We ran r²SCAN ΔSCF on r²SCAN+rVV10 geometries on a C atom (bonded to 3 H and Al, and to Hf of the surface) of intact adsorbed AlMe3 on clean (-111)-oriented monoclinic HfO₂ surface (coverage 0.76 per nm²) (remark: its lab check passed, but had no case like this) and found that its E_B(C 1s) (adsorbate-free surface E_vac = 0, calibrated to one experimental line) is 288.63 eV.
We ran PBEsol ΔSCF on r²SCAN+rVV10 geometries on a C atom (in C5H7O2; bonded to O and 2 C; one of 2 alike) of reacted acetylacetone (enol) (split into C5H7O2 (on Al) and H (on O)) on bare amorphous Al2O3 (coverage 0.90 per nm²) (remark: one small patch, and a learned potential made the glass; other products may be lower; less sure, as electrons probably drifted into a level that the hole pulls down) and found that its E_B(C 1s) (adsorbate-free surface E_vac = 0, calibrated to one experimental line) is 293.20 eV.
We ran PBEsol ΔSCF on r²SCAN+rVV10 geometries on a C atom (in C5H16NSi2; bonded to 3 H and Si; one of 5 alike) of reacted SiMe3(NHSiMe3) (split into C5H16NSi2 (on N and Si) and CH3 (on Si)) on bare (0001) β-Si₃N₄ (coverage 0.67 per nm²) (remark: its lab check passed, but had no case like this; the surface is metastable, as it has a lower form; other products may be lower) and found that its E_B(C 1s) (adsorbate-free surface E_vac = 0, calibrated to one experimental line) is 289.96 eV.
When a C atom (in C10H10ClHf; bonded to H, 2 C and Hf; one of 10 alike) of reacted HfCp2Cl2 (split into C10H10ClHf (on O) and Cl (on Zr)) on hydroxylated (-111) surface of monoclinic ZrO₂ with 4.5 bridging OH groups per nm² (coverage 0.75 per nm²) is calculated with HSE06 ΔSCF on r²SCAN+rVV10 geometries (remark: its lab check passed, but had no case like this; other products may be lower), the E_B(C 1s) (adsorbate-free surface E_vac = 0, calibrated to one experimental line) is 290.04 eV.
We ran HSE06 ΔSCF on r²SCAN+rVV10 geometries on a C atom (bonded to 3 H and C; one of 8 alike) of intact adsorbed Zr(OiPr)4 on SiO₂(101) (α-cristobalite, single SiOH: 4.9 nm⁻²) (coverage 0.61 per nm²) (remark: its lab check passed, but had no case like this; at best metastable, as a reacted form is lower) and found that its E_B(C 1s) (adsorbate-free surface E_vac = 0, calibrated to one experimental line) is 290.02 eV.
When a C atom (in C4H13N2Si; bonded to 3 H and N; one of 4 alike) of the adsorbed product of the step O-H* + SiH(NMe2)3 → O-SiH(NMe2)2* + HNMe2 on OH/H-terminated Ge(100)-(2×1) (one of each per dimer, all OH on the same side of the dimer row) (coverage 0.78 per nm²) is calculated with PBEsol ΔSCF on r²SCAN+rVV10 geometries (remark: its lab check passed, but had no case like this; the product may have lower forms), the E_B(C 1s) (adsorbate-free surface E_vac = 0, calibrated to one experimental line) is 290.54 eV.
When a C atom (in C8H21N2Sn; bonded to 3 H and N; one of 4 alike) of the adsorbed product of the step O-H* + Sn(tBu)(NMe2)3 → O-Sn(tBu)(NMe2)2* + HNMe2 on hydroxyl-covered wurtzite-type ZnO(0001) bearing 5.6 bridge-bonded OH groups per square nanometer (coverage 0.92 per nm²) is calculated with PBEsol ΔSCF on r²SCAN+rVV10 geometries (remark: its lab check passed, but had no case like this; the slab has an unscreened polarization field; the slab's own field lowers the top's lines by roughly 0.2 eV against the substrate's; the product may have lower forms), the E_B(C 1s) (adsorbate-free surface E_vac = 0, calibrated to one experimental line) is 288.52 eV.